Computed values

| formula | space group | theory | result |
|---|---|---|---|
| La7Mo7O30 | R-3, rhombohedral | r²SCAN+DMFT at 600 K with no U on the anions | DMFT absorption onset (α = 5 μm⁻¹) in the insulating state 1.3 eV; share of incident solar energy absorbed by a 200 nm thin film in DMFT 29 %; optical absorption coefficient α at λ = 633 nm (DMFT) 0.9 per μm; DMFT reflectance at 633 nm 16 % |
| Zn2PtO4 | Imma, orthorhombic | r²SCAN's harmonic phonons | zero-point renormalization of the band gap at fixed lattice parameters (r2SCAN phonons) -218 meV; phonon-induced bandgap shift ΔEg at T = 300 K (r2SCAN phonons, no thermal expansion) -262 meV |